crystal & space group & case & method & remark & result & experiment \\
\hline
InF3 (indium(III) fluoride) & R-3c & -0.75% (0001) biaxial strain & GGA-PBEsol & doubtful & length of lattice vector a 5.305 Å; lattice constant c 14.63 Å & unstrained InF3 (VF3 type, R-3c): a = 5.419, c = 14.43 Å \\
WMoIr2Co4 & Amm2 & -0.5% (001) biaxial strain & GGA-PBEsol & - & length of lattice vector a 4.120 Å; unit cell dimension b 5.236 Å; lattice constant c 9.096 Å; mass per unit volume 15.23 g cm⁻³; mean NN distance 2.535 Å; min. Ir–1NN distance 2.549 Å & - \\